HSE06 gives a neutral tin vacancy defect in RuRhZnSn (space group F-43m) (32-atom cell, from the pure elements) (remark: doubtful: it includes the strain energy of another functional's geometry) a defect formation energy of 5.1 eV.

TM predicts that a neutral Sb vacancy (site 3 of 3) in InGa5P3Sb3 (space group P1) (24-atom cell, from the pure elements) (remark: doubtful: it includes the strain energy of another functional's geometry) has a defect formation energy of 2.5 eV.

r2SCAN+D3(BJ)-ATM gives a neutral niobium vacancy defect in NbAlC (space group P4/nmm) (48-atom cell, from the pure elements) (remark: doubtful) a defect formation energy of 3.4 eV.

r2SCAN predicts that a neutral carbon vacancy defect (site 1 of 3) in ordered Hf0.25Ti0.75MoC2 (space group P2/m) (32-atom cell, from the pure elements) has a defect formation energy of -0.2 eV.